First-principles data

1. Al2CoNi (P4/mmm, No. 123): r2SCAN meta-GGA (remark: doubtful: it includes the strain energy of another functional's geometry) E_mix (ref. NiAl and CoAl, both Pm-3m) -11.12 meV atom⁻¹
2. Co3NiAl4 (Im-3m): MEAM (force field) E_mix (ref. NiAl and CoAl, both Pm-3m) 57.18 meV atom⁻¹